{"formula": "rhombohedral Li2NaSbCl6", "sg": "R3, #146", "xc": "r2SCAN", "hole mass (in the ab plane) [m_e]": 4.4}